DFT results

Task: estimate the HSE result for a threefold-coordinated Si atom (C_3≡Si•) near the interface of SiO2 on polar 4H-SiC faces (0.8 Å into the 4H-SiC from interface 1, the Si face, (0001), of 4H-SiC against SiO2, total charge 0, reaction: Si-H → bare Si + H in a nearby bond) (remark: one path at one site in one model; the bonds that change differ from those named; an end point may not be fully relaxed; the reactants have a lower arrangement; a lower spin state wasn't relaxed; this method missed its lab check).
Answer: activation energy of the forward reaction 4.03 eV

Q: What does r²SCAN + Boltzmann transport with a constant mean free path give for orthorhombic lanthanum nickel phosphide LaNi5P3 (space group No. 63) (r2SCAN-relaxed structure, a < c < b) (remark: this method missed its lab check)?
A: The effective carrier density derived from the magnitude of the averaged Hall coefficient at 295 K is 3.97 ×10²² cm⁻³ and the Hall mobility per nm of mean free path at 295 K is 0.876 cm2/V·s.

Q: What does GGA-PBEsol give for interstitial Ru diffusion in 4H-silicon carbide (path: the lowest for long-range travel within one plane, charge +2) (remark: a rival form or path lies close; not checked against measurements)?
A: The migration volume ΔVm = ∂Em/∂P is 5.8 Å^3, the ∂Em/∂ε_biax in the (001) plane, tensile strain positive is -74 meV/%, the minimum strain derivative of the migration barrier over orientations, uniaxial stress along [100] (tensile strain positive) is -62 meV/% and the max. dE_m/dε over orientations (uniaxial stress ∥ [100], tensile ε > 0) is 12 meV/%.

Task: estimate the r²SCAN result for B_{Ga}-H_{i} in GaN (gallium nitride) (charge +1, Cs symmetry, local vibrational mode: the 4th highest of 13, a bend or wag of H across its bond to N).
Answer: wave number within the harmonic approximation 805 1/cm and mode wavenumber in the harmonic approximation (defect B as B-10 rather than B-11) 808 1/cm